{"formula": "structurally amorphous TiAl", "case": "liquid-quenched", "xc": "GGA-PBEsol", "remark": "a learned potential made the glass", "representative Al-to-nearest-Al distance [Å]": 2.63, "typical nearest-neighbour distance from Al to Ti [Å]": 2.66, "representative Ti-to-nearest-Ti distance [Å]": 2.71}